Within r2SCAN+rVV10, indium aluminum fluoride (In₂AlF₅) in Cmcm, orthorhombic is found to have an electron occupation of the 2p subshell per fluorine atom of 5.6 and an occupied F 2p band centre relative to the VBM of -4.90 eV.
NpCsSeF₂ in Cmcm, orthorhombic was studied in HSE06 hybrid DFT, where its computed energy gap for one spin direction equals 3.21 eV.
Ra₂HOAt in C2/m, monoclinic was studied in r2SCAN shifted to the HSE06 gap + SOC, where its refractive index at 589 nm in a direction 23° from the a axis equals 2.08, its n(589 nm) at 52° from c equals 2.11 and its index of refraction for b-polarized light (589 nm) equals 2.11.
MgTaCo₂ intermetallic in P4/mmm, tetragonal was studied in r2SCAN meta-GGA, where its unscreened plasma energy of the conduction electrons equals 3.47 eV, its lowest principal unscreened plasma frequency equals 1.96 eV, its energy of the lowest-lying plasmon equals 17.43 eV, its total solar absorptance of an opaque surface equals 49 %, its visible transmittance T_vis at a film thickness of 10 nm equals 21 % and its width of the energy range where the principal components of Re ε differ in sign equals 0.09 eV.